Calculated properties

Crystal & Case & Method & Remark & Harmonic wavenumber [cm⁻¹] & Harmonic frequency of the deuterated isotopologue (D replacing H) [cm⁻¹] \\
\hline
α-cristobalite SiO2(101) with 4.9 single silanols per nm² & band of the torsion of OH bonded to Si (mixed with the bend of SiH bonded to two N and O; the lower in wavenumber of 2 such; one mode per cell) at the reacting site after the step Hf-O-H* + SiH(NMe2)3 → Hf-O-SiH(NMe2)2* + HNMe2 (earlier: HfCl4 binds at O-H and loses Cl as HCl, then H2O replaces the grafted group's Cl with OH, releasing HCl (three times)), 1.6 nm² cell & r²SCAN+rVV10 & such values missed their lab check in r2SCAN+rVV10; the product may have lower forms & 831 & 645 \\